Calculated properties

rev-vdW-DF2 run on Al in place of one Nb atom 2.2 Å below the Nb(110) surface finished: h_Al above the clean-surface top atomic plane = -2.27 Å, off-centre displacement of the aluminum atom = 0.02 Å, distance between Al and the closest Nb atom = 2.83 Å, Al Bader charge = 0.09 e, largest shift in a host atom's position = 0.12 Å
rev-vdW-DF2 run on Al in place of one Ru atom 2.1 Å below the Al/Ru-terminated RuAl(110) surface finished: h_Al above the clean-surface top atomic plane = -1.93 Å, off-centre displacement of the aluminum atom = 0.18 Å, distance between Al and the closest Ru atom = 2.58 Å, d(Al–nearest Al) = 2.69 Å, Al Bader charge = 1.22 e, largest shift in a host atom's position = 0.36 Å
rev-vdW-DF2 run on NiSi(111) slab with one Al atom substituted at the Ni site 4.0 Å below its Ni/Si-terminated surface, axes b < a < c finished: h_Al above the clean-surface top atomic plane = -3.87 Å, off-centre displacement of the aluminum atom = 0.14 Å, distance between Al and the closest Si atom = 2.44 Å, distance between Al and the closest Ni atom = 2.58 Å, Al Bader charge = 1.86 e, largest shift in a host atom's position = 0.24 Å
rev-vdW-DF2 run on Al in place of one Rh atom 5.2 Å below the Rh(110) surface (remark: run without spin, though it may be magnetic) finished: h_Al above the clean-surface top atomic plane = -5.28 Å, off-centre displacement of the aluminum atom = 0.05 Å, distance between Al and the closest Rh atom = 2.64 Å, Al Bader charge = 1.97 e, largest shift in a host atom's position = 0.03 Å
rev-vdW-DF2 run on Al_Rh in RhSi(011) (structure type MnP, Si termination, depth 0.8 Å), axes b < a < c finished: h_Al above the clean-surface top atomic plane = -0.78 Å, off-centre displacement of the aluminum atom = 0.22 Å, distance between Al and the closest Si atom = 2.49 Å, distance between Al and the closest Rh atom = 2.67 Å, Al Bader charge = 1.76 e, largest shift in a host atom's position = 0.34 Å